Simulation summary

F-43m InP(111)A on F-43m GaAs(111)B, fit 3 / r²SCAN+rVV10 with dielectric-dependent hybrid r²SCAN band edges (remark: not checked against measurements) / valence band step from GaAs to InP -0.29 eV / conduction band step from GaAs to InP -0.10 eV; vs observed: the interface of InP with GaAs: conduction band offset = 0.43 eV (in size)
LaOs2 on Si(111) / r²SCAN / interfacial energy -0.89 J m⁻²
MgGeP2(001) [I-42d]/ZnSnAs2(100) [I-42d] interface / r²SCAN+rVV10 / minimum film–substrate interatomic distance 2.33 Å
Ho0.9Zr0.1O1.13N0.28/GaN interface / dielectric-dependent PBE0 (remark: a learned potential made the glass; 4f levels left out) / calculated band-gap energy of the gate insulator 4.031 eV
Yb3Si5(10-10) [P-62m]/Cu2CdSiSe4(010) [Pmn21] interface / r²SCAN+rVV10 (remark: this method failed a lab check: work of separation) / ideal work of separation 1.27 J m⁻²
Ba(110) on SrHfO3(001) (orthorhombic perovskite structure) / r²SCAN+rVV10 with HSE06 band edges / Schottky barrier Φ_n 0.94 eV
TiNi3 on Ga2AsSb(110) / r²SCAN with HSE06 band edges (remark: this method failed its lab check) / Schottky barrier Φ_n 0.07 eV / Schottky barrier Φ_p 0.35 eV
LaPd3(111) [Pm-3m]/WSi2(110) [I4/mmm] interface / r²SCAN+rVV10 / ideal work of separation 2.92 J m⁻² / shortest distance across the interface 2.39 Å / ΔΦ (LaPd3 relative to WSi2) -0.60 eV
CdGeAs2(100) [I-42d]/MgGeAs2(100) [I-42d] heterostructure, lattice match 2 / r²SCAN+rVV10 with HSE06 band edges (remark: not checked against measurements) / valence band step from MgGeAs2 to CdGeAs2 0.41 eV / conduction band step from MgGeAs2 to CdGeAs2 -0.65 eV
KNbO3–SrSnO3 heterointerface, (001) orientation, at the in-plane lattice constant of KTaO3 / a dielectric-dependent hybrid + SOC / valence band step from SrSnO3 to KNbO3 0.652 eV / calculated band gap of KNbO3 2.902 eV / calculated band gap of SrSnO3 4.530 eV
YF3(010) [Pnma]/RuAl(100) [Pm-3m] interface / r²SCAN+rVV10 (remark: an idealized interface; this method failed its lab check) / inverse areal capacitance of the interface with ions held fixed 0.7 m²/F / additional equivalent oxide thickness (EOT) with clamped ions 0.2 Å
Ga0.625In0.375P–Ga0.1875Al0.8125As heterointerface, (001) orientation, at the in-plane lattice constant of GaAs0.875Sb0.125 / HSE06 + SOC / conduction band step from Ga0.625In0.375P to Ga0.1875Al0.8125As 0.043 eV / valence band step from Ga0.1875Al0.8125As to Ga0.625In0.375P 0.067 eV / calculated band gap of Ga0.625In0.375P 1.803 eV / calculated band gap of Ga0.1875Al0.8125As 1.913 eV
V on BeTe(110) / r²SCAN / interfacial energy 1.05 J m⁻²
MoN-terminated δ-MoN-structured MoN(11−20) with a Re(0001) overlayer / r²SCAN+rVV10 / ideal work of separation 4.38 J m⁻² / W_adh (upper limit 2 × metal surface energy) 4.38 J m⁻² / contact angle θ 69 ° / film–substrate separation 1.99 Å
Al-terminated 211 MAX-structured Ta2AlC(0001) with an Ag(111) overlayer / r²SCAN+rVV10 / ideal work of separation 2.70 J m⁻² / W_adh (upper limit 2 × metal surface energy) 2.48 J m⁻² / contact angle θ 0 ° / film–substrate separation 2.22 Å
Ta2GaC(0001) [P63/mmc]/ZrS2(0001) [P-3m1] / r²SCAN+rVV10 with HSE06 band edges (remark: this method failed a lab check: a barrier's change between two metals on one substrate) / Schottky barrier Φ_n 0.30 eV / Schottky barrier Φ_p 1.38 eV
crystalline Nb3TaC4/ZrO2 interface / r²SCAN (remark: a learned potential made the glass; this method failed its lab check) / eWF 4.059 eV
crystalline TaTiN2/HfO2 interface, interfacial oxygen 7 nm⁻² / r²SCAN (remark: a learned potential made the glass) / vacuum WF of the gate electrode with the dielectric removed 6.764 eV
Nb5Te4(110) [I4/m]/Y2O3(110) [Ia-3] interface / r²SCAN+rVV10 (remark: this method failed a lab check: work of separation) / ideal work of separation 0.72 J m⁻²
LaIr2 on GaN(10-10) / r²SCAN with HSE06 band edges (remark: this method failed its lab check) / Schottky barrier Φ_n 1.51 eV / Schottky barrier Φ_p 1.64 eV
CuAl2(110) [I4/mcm]/SrZn2As2(0001) [P-3m1] interface / r²SCAN+rVV10 (remark: this method failed a lab check: work of separation) / ideal work of separation 1.18 J m⁻²
CdGeAs2(100) [I-42d]/Al2O3(100) [C2/m] interface / r²SCAN+rVV10 / ideal work of separation 0.35 J m⁻² / shortest distance across the interface 2.18 Å / interfacial dipole shift 0.56 eV
Ge in place of Si at the interface of NiSi2(001) on Si(001), 1.69×10¹⁴ per cm² / HSE (remark: an idealized interface; the same calculation in r2SCAN failed its lab check) / electron SBH 0.32 eV / p-type SBH 0.83 eV
PtSi(100) [Pnma]/CaSnO3(01-12) [R-3] interface / r²SCAN+rVV10 (remark: this method failed a lab check: work of separation) / ideal work of separation 1.68 J m⁻²